First-principles data

We ran PBEsol on InAl2N3 (P3m1) and found that its elastic stiffness constant C<sub>33</sub> is 380.5 GPa, its elastic stiffness constant C<sub>44</sub> is 68.88 GPa, its ν (Hill average) is 0.289, its hardness (Vickers, empirical estimate) is 12.87 GPa, its polycrystalline longitudinal sound velocity is 7.701 km/s and its v<sub>t</sub> (polycrystal) is 4.198 km/s.

When WAl<sub>5</sub> (P6<sub>3</sub>22) is calculated with PBEsol, the elastic stiffness constant C<sub>33</sub> is 296.6 GPa, the elastic stiffness constant C<sub>44</sub> is 111.8 GPa, the ν (Hill average) is 0.192, the polycrystalline longitudinal sound velocity is 6.826 km/s, the v<sub>t</sub> (polycrystal) is 4.215 km/s and the θ<sub>D</sub> from elastic constants is 559.3 K.

When RhPtRuAl3 (P4mm) is calculated with PBEsol, the elastic stiffness constant C<sub>33</sub> is 376.9 GPa, the elastic stiffness constant C<sub>44</sub> is 110.2 GPa, the orientationally averaged unscreened plasma frequency is 4.312 eV, the free-carrier plasma energy in the ab plane is 4.559 eV, the intraband plasma frequency ω<sub>p</sub> (E ∥ c) is 3.768 eV and the (ρλ)_avg over directions is 20.05 10⁻¹⁶ Ω m².

We ran PBEsol on calcite-type AlBO3 (R-3c) and found that its elastic stiffness constant C<sub>33</sub> is 329.0 GPa, its elastic stiffness constant C<sub>44</sub> is 113.7 GPa, its ν (Hill average) is 0.230, its polycrystalline longitudinal sound velocity is 10.66 km/s, its v<sub>t</sub> (polycrystal) is 6.318 km/s and its θ<sub>D</sub> from elastic constants is 1044 K.